Simulation summary

| compound | case | functional | remark | result |
|---|---|---|---|---|
| amorphous ternary oxide containing indium and gallium in a mole ratio of 1 to 2 | O atom (bonded to 3 Ga; 3.37 Å from the defect) at interstitial H (charge +1; as a hydroxyl; nearest metals Ga at 2.4 Å, Ga at 2.4 Å, Ga at 3.0 Å, Ga at 3.1 Å and In at 3.4 Å) | DFT-r2SCAN | not checked against measurements; a learned potential made the glass; without the cell's charged background, about 0.2 eV higher per unit of positive charge; with the core hole its sign may differ | initial-state O 1s core-level shift (CLS) from the mean O binding energy in the defect-free film 0.46 eV; O 1s binding energy shift in the initial-state approximation, relative to the same atom without the defect 0.24 eV |
| Si2N2O | recoiling Si atom, sinoite structure, axes c < b < a, bonded to 3 N and 1 O, 200-atom cell at 0 K, kicked along [-0.32 1 -0.84], 36° from pointing at a bonded neighbour, on a line that passes 1.0 Å from the O atom 3.6 Å ahead | r2SCAN molecular dynamics | not checked against measurements | stored energy E$_{stored}$ of the relaxed displacement damage from a primary knock-on atom of 61.6 eV 6.62 eV; stored energy E$_{stored}$ of the relaxed displacement damage from a primary knock-on atom of 97.2 eV 9.87 eV; stored energy E$_{stored}$ of the relaxed displacement damage from a primary knock-on atom of 106 eV 6.62 eV |
| interstitial O near the interface of HfO2/SiO2 on Si(110) | 1.6 Å into the amorphous HfO2 from interface 3, the second interface of SiO2 with HfO2, bonded to 2 Hf + 1 O at charge 0, bonded to 3 Hf at charge -2 | DFT-r2SCAN | one site in one model; the defect moves or rebonds away from this site; its depth differs with its charge; the same calculation in HSE06 missed its lab check | effective correlation energy U (negative for negative-U behavior), charge state -1 -0.86 eV |
| splitting of surface-bound Si$_2$H$_6$ into surface-bound SiH$_3$SiH$_2$ and H on the Ni/Si-terminated (111) face of NiSi already carrying 6.9 adsorbed chlorine atoms per square nanometer | surface cell area 1.16 nm² | optB88-vdW//rev-vdW-DF2 | the same calculation in rev-vdW-DF2 missed its lab check on clean surfaces' barriers; the surface itself rearranges; it binds differently on the clean surface; the clean surface's value is doubtful | coverage-induced shift of the transition-state energy from its clean-surface value, both relative to the gas phase 0.33 eV |
| amorphous ternary oxide containing gallium and zinc in a mole ratio of 1 to 5 | Zn atom (bonded to 4 O; 3.22 Å from the defect) at interstitial H (charge -1; as H on metal; nearest metals Zn at 1.7 Å, Ga at 1.8 Å, Zn at 2.2 Å, Zn at 3.0 Å and Zn at 3.1 Å) | DFT-r2SCAN | not checked against measurements; a learned potential made the glass; usually not the lowest form at this charge; without the cell's charged background, about 0.2 eV higher per unit of positive charge; with the core hole its sign may differ | initial-state Zn 1s core-level shift (CLS) from the mean Zn binding energy in the defect-free film -0.02 eV; Zn 1s binding energy shift in the initial-state approximation, relative to the same atom without the defect 0.01 eV |
| Al(CH$_3$CH(CH$_2$)CH$_3$)Cl* → AlCl* + CH$_3$CH(CH$_2$)CH$_3$* on the Al-terminated Ni$_2$Al$_3$(10-11) surface | - | rev-vdW-DF2 | this method puts whole depositions too far uphill | reaction energy with each species adsorbed separately -0.38 eV |
| gaseous TeMePh | name: methyl(phenyl)tellurium | binary-encounter-Bethe (BEB) theory on Hartree-Fock orbitals with an ωB97M-V threshold | not checked against measurements | σ$_{ion}$ (total, electron impact, 8 eV) 0.192 Å²; σ$_{ion}$ (total, electron impact, 10 eV) 1.08 Å²; σ$_{ion}$ (total, electron impact, 12 eV) 2.55 Å²; σ$_{ion}$ (total, electron impact, 15 eV) 4.99 Å²; σ$_{ion}$ (total, electron impact, 20 eV) 9.31 Å²; σ$_{ion}$ (total, electron impact, 30 eV) 15.4 Å² |
| the gas-phase abstraction Al(CH3CH(CH3)O)(CH3)2 + Br → Al(CH3CH(CH3)O)(CH2)(CH3) + HBr | - | CCSD(T)//ωB97X-D3(BJ) | - | reaction enthalpy ΔH$_r$ (298 K) 46.5 kJ/mol |